[r2SCAN with HSE06 band edges] SrVO2(SeO3)F (Pbca), O vacancy, site 8c at 0.13 0.61 0.39, in the growth that favours it most (remark: further charges may be stable): formation energy with Fermi level at valence band top (charge +2) = -3.18 eV, formation energy with Fermi level at valence band top (charge +1) = -1.07 eV, formation energy with Fermi level at valence band top (charge 0) = 1.36 eV
[DFT-r2SCAN] YAg2In (Fm-3m), neutral Y vacancy, Y-rich: formation energy = 1.70 eV
[DFT-r2SCAN] tetragonal BaMg4Si3 (P4/mmm), (1 0 2) surface, top layer Mg, then Si: work function = 3.47 eV
[r2SCAN with HSE06 band edges] monoclinic Mg2Si2As3P (C2), arsenic vacancy defect (Vac(As)), 2a (0, 0.7, 0), allowed μi giving the lowest defect ΔHf: formation energy with Fermi level at valence band top (charge +3) = 1.76 eV, formation energy with Fermi level at valence band top (charge +2) = 1.93 eV, formation energy with Fermi level at valence band top (charge +1) = 2.14 eV, formation energy with Fermi level at valence band top (charge 0) = 2.85 eV, formation energy with Fermi level at valence band top (charge -1) = 3.84 eV
[r2SCAN with HSE06 band edges] tetragonal Zn5SeS4 (I-4m2), zinc vacancy defect (Vac(Zn)), site 4e, (x, y, z) = (0, 0, 0.2), μ limit with the lowest defect E_form (remark: further charges may be stable): formation energy with Fermi level in mid gap = 1.13 eV
[r2SCAN with HSE06 band edges] tetragonal Sm2Ti2O5S2 (I4/mmm), oxygen on the sulfur site (O(S)), in the growth limit that most favours this defect: formation energy with Fermi level in mid gap = 0.73 eV
[r2SCAN+rVV10] monoclinic Ge4SeS3 (Pm), (1 0 3) surface, top layer Ge, then 2 S, from the bulk band edges: electron affinity = 4.00 eV
[DFT-HSE06] sinoite (Si2ON2), substitutional tungsten on the silicon site (W(Si)): transition level above valence band (+2/+1) = 1.42 eV, transition level below conduction band (+2/+1) = 5.17 eV, transition level above valence band (+1/0) = 2.91 eV, transition level below conduction band (+1/0) = 3.68 eV, transition level above valence band (0/-1) = 4.99 eV, transition level below conduction band (0/-1) = 1.60 eV
[r2SCAN+rVV10] tetragonal Ni5GeTe2 (I4/mmm): exfoliation energy = 29.6 meV/Å², exfoliation energy = 49 meV/atom, layer states at Fermi level = 0.52 per eV per atom, layer work function = 4.22 eV, layer thickness between outermost nuclei = 6.74 Å
[r2SCAN with HSE06 band edges] rhombohedral Al4C3 (R-3m), substitutional gallium on the aluminum site (Ga(Al)), Wyckoff position 6c at (0, 0, 0.29), growth conditions giving the defect its lowest formation energy: formation energy with Fermi level in mid gap = 0.85 eV
[DFT-HSE06] 3C-GaP, pair made of substitutional tellurium on the phosphorus site and substitutional silicon on the gallium site (Te(P)–Si(Ga)): binding energy (positive if they attract) (Fermi level at the valence band's top) = -0.55 eV, binding energy (positive if they attract) (Fermi level at mid-gap) = -0.55 eV, binding energy (positive if they attract) (Fermi level at the conduction band's bottom) = 0.97 eV, binding energy (positive if they attract) (between neutral defects) = 0.97 eV
[r2SCAN+U] monoclinic Sr2Mn2SnO8 (C2/m), (3 1 -1) surface, top layer 2 O, then Mn: computed gap at face = 1.70 eV
[r2SCAN with HSE06 band edges] monoclinic Bi6MgO8(SO4)2 (C2), substitutional aluminum on the magnesium site (Al(Mg)): unpaired electrons (charge +1) = 0.00, unpaired electrons (charge 0) = 1, unpaired electrons (charge -1) = 0.00
[r2SCAN with HSE06 band edges] Ruddlesden-Popper Ba2ZrO4 (I4/mmm), interstitial H: transition level above valence band (+1/-1) = 3.26 eV, transition level below conduction band (+1/-1) = 1.34 eV
[r2SCAN with HSE06 band edges] half-Heusler YPdSb, hydrogen at an interstitial site (H(i)), in the growth limit that most favours this defect: formation energy with Fermi level in mid gap = 1.54 eV
[DFT-r2SCAN] ScxY1−xAl3 (x = 0.5) (Pm-3m), substitutionally disordered alloy: volume = 18.1 Å³/atom
[DFT-HSE06] rhombohedral Y6WO12 (R-3), (11-20) surface, top layer Y, then O, from the bulk band edges: ionization energy = 4.99 eV
[DFT-r2SCAN] cubic TaFeCoGa (F-43m), (1 1 0) surface, top layer TaFeCoGa, then TaFeCoGa: outer atoms move out from slab middle (Fe) = 0.04 Å, outer atoms move out from slab middle (Ta) = -0.07 Å, outer atoms move out from slab middle (Ga) = 0.07 Å, outer atoms move out from slab middle (Co) = -0.03 Å
[r2SCAN+rVV10 with HSE06 band edges] orthorhombic BaCaMgAsP (Cmc21), calcium vacancy defect (Vac(Ca)), in the growth limit that most favours this defect: formation energy with Fermi level at valence band top (charge 0) = 2.87 eV, formation energy with Fermi level at valence band top (charge -1) = 2.90 eV, formation energy with Fermi level at valence band top (charge -2) = 2.99 eV
[DFT-HSE06] monoclinic Bi2(SO4)(TeO3)2 (C2/c), (1 0 0) surface, top layer O, then O and Bi, from the bulk band edges: electron affinity = 2.83 eV
[r2SCAN+rVV10 with HSE06 band edges] ZnAl2Te4 (I-4), V on Zn's site, in the growth that favours it most (remark: further charges may be stable): formation energy with Fermi level in mid gap = 0.96 eV
[r2SCAN with HSE06 band edges] CaIrO3-type MgGeO3, oxygen self-interstitial (O(i)), in the growth limit that most favours this defect: formation energy with Fermi level in mid gap = 3.32 eV
[r2SCAN with HSE06 band edges] rhombohedral BaTiF6 (R-3m), substitutional yttrium on the barium site (Y(Ba)) (remark: further charges may be stable): unpaired electrons (charge +1) = 0.00, unpaired electrons (charge 0) = 1
[r2SCAN+rVV10 with HSE06 band edges] hexagonal BaAgAs (P63/mmc), silver vacancy defect (Vac(Ag)): transition level above valence band (0/-1) = 0.01 eV, transition level below conduction band (0/-1) = 0.68 eV